DFT results

VNb2TaTe8 (space group No. 12) was studied in r2SCAN+rVV10, where its formation energy per atom equals -0.48 eV/atom.
Within r2SCAN+rVV10, a CaAgP(10-10) (P-62m)/BaZrO3(100) (Pm-3m) junction is found to have an ideal work of separation of 1.54 J/m2, a shortest film–substrate distance of 2.33 angstrom and an interface dipole Δ of 0.340 eV.